crystal & space group & case & measured & theory & remark & result \\
\hline
Ti3O5 & Cmcm & - & Ti3O5 (monoclinic, C2/m): density = 4.24 g/cm³ (X-ray density), cohesive energy = 6.5978 eV per atom (0 K) & DFT (r2SCAN) & - & calculated density 4.02 g/cc; energy above the lowest-energy combination of other phases 4 meV atom⁻¹; atomization energy per atom 6.75 eV atom⁻¹; density of states at the Fermi level 0.33 per eV per atom \\
Fe7In(PO4)8 & P1 & - & - & r2SCAN+U & the magnetic order is undecided & magnetic moment per atom 0.1 μB per atom \\
In2S3 & I4_1/amd & - & - & DFT (r2SCAN) & - & depth of the hole polaron level 1.02 eV; self-trapped hole (STH) binding energy 0.329 eV \\
Mg2Si2As3P & C2 & Ga on the Si site & - & r2SCAN, against HSE06's band edges & - & depth of the donor charge transition level from the CBM 1.77 eV; acceptor CTL w.r.t. VBM 0.07 eV; depth of the deepest CTL from the closest band edge 0.07 eV \\
LaNi3Cu2 & P6/mmm & - & - & DFT (PBEsol) & - & rigidity modulus 60 GPa; Young's modulus of elasticity 157 GPa \\
Sr15Ni16NbO48 & P1 & - & - & r2SCAN+U & - & E_f -1.9 eV atom⁻¹ \\
NASICON-type AgTi2(PO4)3 & - & spin-unpolarized & - & hybrid DFT (HSE06) & - & mean atomic volume 13 Å3/atom \\
HfSe5 & Cmcm & - & - & r2SCAN+rVV10 & - & E_f -0.8 eV atom⁻¹ \\